Simulation summary

Q: What does DD-PBE0 on HSE06 geometries give for an aluminum–hydrogen defect pair (Al(Y)–Hᵢ) in cubic Y₂O₃ (charge +2, spin 1/2, on the Y site with 6 O at a mean 2.28 Å, about C1 symmetry, nucleus: O with 4 Y at 2.23 to 2.38 Å, 2.75 Å from the atom with the most spin)?
A: The ¹⁷O Fermi contact term is -14.4 MHz, the ¹⁷O dipolar hyperfine coupling T (A∥ = a_iso + 2T) is -12.0 MHz and the Voronoi spin population of the atom is 0.067 electrons.

Task: estimate the r2SCAN on HSE06 geometries result for cobalt at the aluminum position (Co(Al)) in alpha-Al₂O₃ (charge -2, spin 1, about C3 symmetry, nucleus: O with 3 Al at 1.78 to 1.90 Å and 1 Co at 2.18 Å, 2.18 Å from the atom with the most spin, mean of 3 alike) (remark: in a test radical the isotropic part was over 25% off the all-electron value).
Answer: ¹⁷O Fermi contact term -19.9 MHz and ¹⁷O dipolar hyperfine coupling T (A∥ = a_iso + 2T) -3.04 MHz

Task: estimate the PBEsol on HSE06 geometries result for a carbon–tantalum defect pair (C(O)–Ta(Hf)) in polar orthorhombic HfO₂ (space group #29) (charge 0, spin 1/2, on the O site with 3 Hf at a mean 2.10 Å, about C1 symmetry, nucleus: O with 4 Hf at 2.13 to 2.25 Å, 2.83 Å from the atom with the most spin) (remark: this charge is never the stable one; the electron may be partly the host's own).
Answer: ¹⁷O Fermi contact term -8.78 MHz, ¹⁷O dipolar hyperfine coupling T (A∥ = a_iso + 2T) -3.74 MHz, ¹⁷O nuclear quadrupole coupling e²Qq/h -1.21 MHz and Voronoi spin population of the atom 0.027 electrons

Q: What does r2SCAN on HSE06 geometries give for mercury at the silicon position (Hg(Si)) in α-quartz SiO₂ (charge -1, spin 1/2, about C2 symmetry, nucleus: O with 2 Si at 1.62 to 1.63 Å, 4.41 Å from the atom with the most spin, mean of 2 alike) (remark: in a test radical the isotropic part was over 25% off the all-electron value)?
A: The ¹⁷O Fermi contact term is -1.42 MHz and the ¹⁷O dipolar hyperfine coupling T (A∥ = a_iso + 2T) is -2.82 MHz.

Task: estimate the r2SCAN on HSE06 geometries result for an yttrium–vacancy defect pair (Y(Zr)–V(O)) in monoclinic ZrO₂ (charge 0, spin 1/2, on the O site with 3 Zr at a mean 2.09 Å, about C1 symmetry, nucleus: O with 4 Zr at 2.09 to 2.27 Å, 4.99 Å from the atom with the most spin) (remark: in a test radical the isotropic part was over 25% off the all-electron value).
Answer: ¹⁷O Fermi contact term -7.12 MHz and ¹⁷O dipolar hyperfine coupling T (A∥ = a_iso + 2T) -1.49 MHz

Task: estimate the DD-PBE0 on HSE06 geometries result for rhodium at the titanium position (Rh(Ti)) in rutile TiO₂ (charge +1, spin 1, about Cs symmetry, nucleus: O with 3 Ti at 1.93 to 1.98 Å, 3.53 Å from the atom with the most spin, mean of 2 alike).
Answer: ¹⁷O Fermi contact term -1.43 MHz, ¹⁷O dipolar hyperfine coupling T (A∥ = a_iso + 2T) -0.74 MHz, ¹⁷O nuclear quadrupole coupling e²Qq/h 1.64 MHz and Voronoi spin population of the atom 0.013 electrons

Q: What does HSE06 hybrid DFT give for Ag on Ge's site in rutile GeO2 (space group P42/mnm) (charge -1, spin 1, about D2h symmetry, nucleus: O with 3 Ge at 1.87 to 1.90 Å, 4.46 Å from the atom with the most spin, mean of 8 alike)?
A: The ¹⁷O Fermi contact term is -1.06 MHz, the ¹⁷O dipolar hyperfine coupling T (A∥ = a_iso + 2T) is -0.74 MHz, the ¹⁷O nuclear quadrupole coupling e²Qq/h is 8.08 MHz, the asymmetry parameter η is 0.15, the Voronoi spin population of the atom is 0.007 electrons and the p-orbital spin population in the atom's PAW sphere is 0.006 electrons.

Q: What does r2SCAN on HSE06 geometries give for a gallium–lithium defect pair (Ga(Mg)–Li(Mg)) in MgO (space group #225) (charge +1, spin 1/2, about Cs symmetry, nucleus: O with 5 Mg at 2.06 to 2.10 Å and 1 Li at 2.10 Å, 2.98 Å from the atom with the most spin, mean of 2 alike) (remark: HSE06, which gave the structure, may spread the hole too far; in a test radical the isotropic part was over 25% off the all-electron value)?
A: The ¹⁷O Fermi contact term is -7.40 MHz and the ¹⁷O dipolar hyperfine coupling T (A∥ = a_iso + 2T) is -10.6 MHz.

Q: What does HSE06 hybrid DFT give for an yttrium–vacancy defect pair (Y(Zr)–V(O)) in HfZrO₄ (space group #7) (polar orthorhombic phase, Hf and Zr in alternate (001) planes, charge 0, spin 1/2, on the O site with 1 Hf and 2 Zr at a mean 2.11 Å, about C1 symmetry, nucleus: O with 2 Hf at 2.04 to 2.13 Å and 1 Zr at 2.17 Å, 2.13 Å from the atom with the most spin)?
A: The ¹⁷O Fermi contact term is -7.90 MHz, the ¹⁷O dipolar hyperfine coupling T (A∥ = a_iso + 2T) is -1.84 MHz, the ¹⁷O nuclear quadrupole coupling e²Qq/h is 2.29 MHz, the asymmetry parameter η is 0.61, the Voronoi spin population of the atom is 0.035 electrons and the s-projected spin magnetization within the atom's PAW sphere is 0.001 electrons.

Q: What does HSE06 hybrid DFT give for osmium at the zinc position (Os(Zn)) in wurtzite ZnO (space group #186) (charge +1, spin 3/2, about Cs symmetry, nucleus: O with 3 Zn at 1.95 to 2.07 Å and 1 Os at 1.96 Å, 1.96 Å from the atom with the most spin, mean of 2 alike) (remark: the ground state is unsure)?
A: The ¹⁷O Fermi contact term is -10.5 MHz, the ¹⁷O dipolar hyperfine coupling T (A∥ = a_iso + 2T) is 3.86 MHz, the Voronoi spin population of the atom is 0.189 electrons, the s-projected spin magnetization within the atom's PAW sphere is 0.004 electrons and the p-orbital spin population in the atom's PAW sphere is 0.113 electrons.

Task: estimate the DD-PBE0 on HSE06 geometries result for vanadium at the lanthanum position in hexagonal La₂O₃ (space group #164) (charge +1, spin 1/2, about Cs symmetry, nucleus: O with 1 V at 1.86 Å and 3 La at 2.56 to 2.62 Å, 1.86 Å from the atom with the most spin).
Answer: ¹⁷O Fermi contact term -0.36 MHz, ¹⁷O dipolar hyperfine coupling T (A∥ = a_iso + 2T) -9.40 MHz, ¹⁷O nuclear quadrupole coupling e²Qq/h -1.78 MHz and Voronoi spin population of the atom 0.043 electrons

Task: estimate the PBEsol on HSE06 geometries result for an iron–lithium defect pair (Fe(Ga)–Li(Ga)) in beta-Ga₂O₃ (space group #12) (charge +1, spin 3, on the Ga site with 4 O at a mean 1.84 Å and the Ga site with 6 O at a mean 2.00 Å, about C1 symmetry, nucleus: O with 3 Ga at 1.85 to 2.01 Å, 5.79 Å from the atom with the most spin) (remark: not a gapped ground state in this method).
Answer: ¹⁷O Fermi contact term -4.94 MHz, ¹⁷O dipolar hyperfine coupling T (A∥ = a_iso + 2T) -5.96 MHz, ¹⁷O nuclear quadrupole coupling e²Qq/h 1.75 MHz and Voronoi spin population of the atom 0.220 electrons

Q: What does HSE06 hybrid DFT give for La on Hf's site next to interstitial H in HfSiO4 (space group I41/amd) (charge -1, spin 1/2, about C1 symmetry, nucleus: O with 1 Si at 1.61 Å, 1 Hf at 2.11 Å and 1 La at 2.34 Å, 2.0 Å from the atom with the most spin) (remark: this charge is never the stable one)?
A: The ¹⁷O Fermi contact term is -54.0 MHz, the ¹⁷O dipolar hyperfine coupling T (A∥ = a_iso + 2T) is -12.0 MHz, the ¹⁷O nuclear quadrupole coupling e²Qq/h is -3.15 MHz, the asymmetry parameter η is 0.19, the Voronoi spin population of the atom is 0.068 electrons and the s-projected spin magnetization within the atom's PAW sphere is 0.006 electrons.

Task: estimate the HSE06 hybrid DFT result for an aluminum–vacancy defect pair (Al(Si)–V(O)) in ZrSiO₄ (space group #141) (charge +2, spin 1/2, about C1 symmetry, nucleus: O with 1 Si at 1.62 Å and 2 Zr at 2.14 to 2.28 Å, 2.61 Å from the atom with the most spin).
Answer: ¹⁷O Fermi contact term -10.6 MHz, ¹⁷O dipolar hyperfine coupling T (A∥ = a_iso + 2T) -5.50 MHz, ¹⁷O nuclear quadrupole coupling e²Qq/h 2.70 MHz, asymmetry parameter η 0.88, Voronoi spin population of the atom 0.029 electrons and s-projected spin magnetization within the atom's PAW sphere 0.001 electrons

Q: What does DD-PBE0 on HSE06 geometries give for zinc at the tin position (Zn(Sn)) in rutile SnO₂ (charge +2, spin 2, about C2v symmetry, nucleus: O with 1 Zn at 2.08 Å and 2 Sn at 2.19 Å, 2.9 Å from the atom with the most spin, mean of 2 alike) (remark: a lower, rearranged state exists)?
A: The ¹⁷O Fermi contact term is -12.9 MHz, the ¹⁷O dipolar hyperfine coupling T (A∥ = a_iso + 2T) is -32.5 MHz, the ¹⁷O nuclear quadrupole coupling e²Qq/h is -13.5 MHz and the Voronoi spin population of the atom is 0.905 electrons.